Calculated properties

With PBEsol, we obtain for BaCu2BP [I4mm] a formation energy of -0.15 eV per atom.
With HSE06, we obtain for FrRb2Ag3As2 [R-3m] a formation energy of -0.40 eV per atom.
Calculations on Fe2Si [P-3m1] with RPA@PBEsol (remark: doubtful: it includes the strain energy of another functional's geometry) yield a formation energy of -0.25 eV per atom. In experiments on Fe2Si (phase not stated), the formation enthalpy is -77.9 kJ/mol.
Calculations on ZrGe2C3 [Imm2] with PBEsol yield a formation energy of 0.36 eV per atom.
Calculations on Ti2C [P-3m1] with r²SCAN yield a formation energy of -0.75 eV per atom.
With PBEsol, we obtain for KCu3O2 [P-3m1] a formation energy of -0.69 eV per atom.
With r²SCAN, we obtain for WPtCd [P4/nmm] a formation energy of -0.16 eV per atom.
Calculations on IrRhZnSn [F-43m] with PBEsol yield a formation energy of -0.32 eV per atom.
With PET-OMAD-S (machine-learned potential), we obtain for ordered Sr0.5Ca0.5HgSn [P3m1] a formation energy of -0.63 eV per atom.
With r²SCAN+D3(BJ)-ATM, we obtain for ordered Ba0.5Sr0.5SeO4 [P-3m1] a formation energy of -1.83 eV per atom.
With PET-OMAD-S (machine-learned potential), we obtain for KGaS2 [C2/c] a formation energy of -1.03 eV per atom.
Calculations on ordered Mg0.25Cd0.75Se0.25Te0.75 [Amm2] with LDA yield a formation energy of -0.51 eV per atom.
With LDA, we obtain for ordered Mg0.5Hg0.25Zn0.25Te [Pmm2] a formation energy of -0.54 eV per atom.
With HSE06, we obtain for Rb2NaTa3O9 [P-3m1] a formation energy of -2.66 eV per atom.
With r²SCAN, we obtain for Y2VAsO8 [I-4m2] a formation energy of -2.97 eV per atom.
Calculations on BaZnSbH [P3m1] with AM05 yield a formation energy of -0.69 eV per atom.
Calculations on La2Sc3In2N7 [R3m] with MACE-MPA-0 (machine-learned potential) yield a formation energy of -1.07 eV per atom.
Calculations on Mg2ZnHg3Se3Te3 [Cm] with HSE06 yield a formation energy of -0.66 eV per atom.
Calculations on Zr2Al [I4/mcm] with r²SCAN yield a formation energy of -0.37 eV per atom.
Calculations on MgLaNi2Bi2 [P-3m1] with HSE06 yield a formation energy of -0.52 eV per atom.
Calculations on MgCdZnSe3 [P63mc] with r²SCAN-L (remark: doubtful: it includes the strain energy of another functional's geometry) yield a formation energy of -0.94 eV per atom.
With HSE06, we obtain for Pt2Ag5 [C2/m] a formation energy of -0.01 eV per atom.
Calculations on Mo4CoSi [I422] with GAM yield a formation energy of -0.33 eV per atom.
Calculations on ordered Hf0.5Ti0.5MoN [Pm] with PBEsol yield a formation energy of -0.99 eV per atom.
Calculations on V2Zn5Pt [C222] with HSE06 yield a formation energy of -0.22 eV per atom.
With r²SCAN, we obtain for ScTi2B6 [P6/mmm] a formation energy of -1.04 eV per atom.
Calculations on SmOsGe3 [I4mm] with PBEsol yield a formation energy of -0.44 eV per atom.
With vdW-DF3-opt2, we obtain for ordered Mg0.4Hg0.2Zn0.4Te [R3m] (remark: doubtful: it includes the strain energy of another functional's geometry) a formation energy of -0.50 eV per atom.
Calculations on YScGeO5 [C2/c] with PBEsol yield a formation energy of -2.92 eV per atom.
Calculations on Pd2Si3 [P63/mmc] with r²SCAN+rVV10 yield a formation energy of -0.27 eV per atom.
Calculations on IrRu2 [Immm] with MACE-MPA-0 (machine-learned potential) yield a formation energy of 0.02 eV per atom.
With HSE06, we obtain for MgCd3In2Bi2 [Fmmm] a formation energy of 0.01 eV per atom.